Computed values

Calculations on the reaction O-Ge(OMe)3* + Te(SiMe3)2 → O-Ge(OMe)2(Te(SiMe3))* + SiMe3(OMe) (ligand swap with a co-reactant; following O-H* + Ge(OMe)4 → O-Ge(OMe)3* + MeOH; the grafted Ge is bonded to one O of the surface) on low-cristobalite SiO₂(101) carrying 4.9 single (Q³) SiOH groups per 100 Å² (1.63 nm² surface cell) with r²SCAN+rVV10 yield a pre-reaction HOMO level of the slab relative to E_vac of -7.39 eV, a vacuum-aligned lowest empty level of the slab before the surface reaction of -1.45 eV and a change in the supercell dipole moment along the outward surface normal from the pre-reaction surface to the TS of 0.36 e Å.
Calculations on the etch step (*Si)2(*SiH)Si• + CH2F2(g) → (*Si)2(*SiH)SiF + CH2F(g) (the dangling bond taking F from CH2F2) on H/Si(100)-(2×1) with H-Si-Si-H dimers (1.18 nm² supercell) with r²SCAN+rVV10 (remark: its k-points omit Γ, so the gap may be too wide) yield an E_HOMO (slab, before reaction, vs. vacuum) of -5.10 eV, a LUMO level of the slab before the etch step (E_vac = 0) of -3.97 eV and a vacuum-referenced energy of the slab's highest occupied state after reaction and desorption of any volatile product of -5.44 eV.
With r²SCAN+rVV10, we obtain for the reaction O-H* + O-Al(NMe2)2* → (O)2Al(NMe2)* + HNMe2 (later ligand exchange; following O-H* + Al(NMe2)3 → O-Al(NMe2)2* + HNMe2; the grafted Al is bonded to one O and one OH of the surface) on hydroxylated α-Al₂O₃(0001) surface with 15.3 nm⁻² of bridging OH (1.37 nm² surface cell) an E_HOMO − E_vac of the slab after the reaction step with any gaseous product removed of -4.63 eV, an energy of the slab's lowest unoccupied state relative to the vacuum level after reaction and removal of any gas-phase product of -0.85 eV and a Δμ_⊥ per cell after the step vs. the surface before it (positive outward, any gas product removed) of -0.21 e Å.
Calculations on the reaction O-H* + AlEt3 → O-AlEt2* + C2H6 (first ligand exchange) on hydroxylated m-ZrO₂(-111) (4.5 bridging OH nm⁻²) (1.33 nm² surface cell) with r²SCAN+rVV10 yield a pre-reaction HOMO level of the slab relative to E_vac of -6.53 eV, a vacuum-aligned lowest empty level of the slab before the surface reaction of -2.10 eV and a change in the supercell dipole moment along the outward surface normal from the pre-reaction surface to the TS of -0.31 e Å.
With r²SCAN+rVV10, we obtain for the reaction Br* + H* → HBr(g) (recombinative desorption) at two top atoms that face each other across a trough (Si-Br and Ge-H) on silicon (110) passivated with hydrogen except at the sites involved (1.25 nm² surface cell) (remark: its k-points omit Γ, so the gap may be too wide) a pre-reaction HOMO level of the slab relative to E_vac of -5.46 eV, a vacuum-aligned lowest empty level of the slab before the surface reaction of -3.39 eV, an E_HOMO − E_vac of the slab after the reaction step with any gaseous product removed of -5.06 eV and an energy of the slab's lowest unoccupied state relative to the vacuum level after reaction and removal of any gas-phase product of -4.03 eV.